First-principles data

PBEsol predicts that Cs2SnBr4I2 [I4/mmm, no. 139] (remark: without LO-TO splitting) has a highest phonon wavenumber at q = 0 (without LO–TO splitting) of 199 cm-1.
PET-OMAD-S (machine-learned potential) predicts that the Rb-K-Be-Pb compound Rb3KBe2Pb2 [Pm, no. 6] (remark: without LO-TO splitting) has a highest phonon wavenumber at q = 0 (without LO–TO splitting) of 545 cm-1.
PET-OMat-S (machine-learned potential) predicts that the Fe-Rh-Pd-Ga compound FeRhPdGa [F-43m, no. 216] (remark: without LO-TO splitting) has a highest phonon wavenumber at q = 0 (without LO–TO splitting) of 198 cm-1.
PET-OMat-S (machine-learned potential) gives the Hf-Fe-Ag compound HfFe4Ag [F-43m, no. 216] (remark: without LO-TO splitting) a highest phonon wavenumber at q = 0 (without LO–TO splitting) of 314 cm-1.
PBEsol predicts that the Ba-La-Co-Ni compound Ba3La6CoNi2 [P-31m, no. 162] (remark: without LO-TO splitting) has a highest phonon wavenumber at q = 0 (without LO–TO splitting) of 154 cm-1.
PET-OMat-S (machine-learned potential) predicts that the V-Rh-Ni compound V2RhNi [P4/mmm, no. 123] (remark: without LO-TO splitting) has a highest phonon wavenumber at q = 0 (without LO–TO splitting) of 260 cm-1.
SevenNet-0 (machine-learned potential) predicts that Fe4AuGeC2 [P-6m2, no. 187] (remark: without LO-TO splitting) has a highest phonon wavenumber at q = 0 (without LO–TO splitting) of 550 cm-1.
PET-OMat-S (machine-learned potential) predicts that the Mn-Au-Ni compound MnAu9Ni2 [P4/mmm, no. 123] (remark: without LO-TO splitting) has a highest phonon wavenumber at q = 0 (without LO–TO splitting) of 158 cm-1.
PET-OMAD-S (machine-learned potential) gives Cu3AsCl3 [Pm] (remark: without LO-TO splitting) a highest phonon wavenumber at q = 0 (without LO–TO splitting) of 291 cm-1.
PBEsol predicts that scandium indium nitride (Sc3In2N5) [Immm, no. 71] (-1.5% biaxial strain in the (100) plane) (remark: without LO-TO splitting) has a highest phonon wavenumber at q = 0 (without LO–TO splitting) of 604 cm-1.
PBEsol predicts that the Ba-Ca-Pb compound BaCaPb [P4/nmm, no. 129] (remark: without LO-TO splitting) has a highest phonon wavenumber at q = 0 (without LO–TO splitting) of 188 cm-1.
rVV10 gives C10H12P2 [P-1, no. 2] (remark: without LO-TO splitting) a highest phonon wavenumber at q = 0 (without LO–TO splitting) of 3105 cm-1.
r2SCAN gives Cd2Mg4S3Se3 [P3m1, no. 156] (remark: without LO-TO splitting) a highest phonon wavenumber at q = 0 (without LO–TO splitting) of 382 cm-1.
SevenNet-l3i5 (machine-learned potential) predicts that MgHg3S2Se2 [R3m, no. 160] (remark: without LO-TO splitting) has a highest phonon wavenumber at q = 0 (without LO–TO splitting) of 276 cm-1.
PBEsol predicts that yttrium scandium nitride (YSc4N5) [R-3m, no. 166] (remark: without LO-TO splitting) has a highest phonon wavenumber at q = 0 (without LO–TO splitting) of 623 cm-1.
BEEF-vdW gives potassium lanthanum iodide (KLaI4) [P4/mmm, no. 123] (remark: without LO-TO splitting) a highest phonon wavenumber at q = 0 (without LO–TO splitting) of 135 cm-1.
HSE06 predicts that the La-Ir-Al compound LaIr2Al2 [I4/mmm, no. 139] (remark: without LO-TO splitting) has a highest phonon wavenumber at q = 0 (without LO–TO splitting) of 371 cm-1.
r2SCAN gives Al2PAs [P-4m2] (on the lattice of Ga2PAs) (remark: without LO-TO splitting) a highest phonon wavenumber at q = 0 (without LO–TO splitting) of 453 cm-1.
PET-OMat-S (machine-learned potential) predicts that the Hf-Ta-Mo compound HfTa3Mo4 [P4/mmm, no. 123] (remark: without LO-TO splitting) has a highest phonon wavenumber at q = 0 (without LO–TO splitting) of 216 cm-1.
PBEsol predicts that the Zr-W compound Zr8W [I4/mmm, no. 139] (remark: without LO-TO splitting) has a highest phonon wavenumber at q = 0 (without LO–TO splitting) of 187 cm-1.
SevenNet-0 (machine-learned potential) gives Zr6CuBi2 [P-62m] (remark: without LO-TO splitting) a highest phonon wavenumber at q = 0 (without LO–TO splitting) of 206 cm-1.
r²SCAN+D3(BJ) predicts that CFN [I4mm, no. 107] (at 4 GPa) (remark: without LO-TO splitting) has a highest phonon wavenumber at q = 0 (without LO–TO splitting) of 2375 cm-1.
MACE-MPA-0+D3(BJ) (machine-learned potential) gives barium bismuth selenide (Ba4Bi2Se) [I4/mmm, no. 139] (remark: without LO-TO splitting) a highest phonon wavenumber at q = 0 (without LO–TO splitting) of 205 cm-1.
PBEsol predicts that HfZrO2Se2 [Pmm2, no. 25] (at 2 GPa) (remark: without LO-TO splitting) has a highest phonon wavenumber at q = 0 (without LO–TO splitting) of 500 cm-1.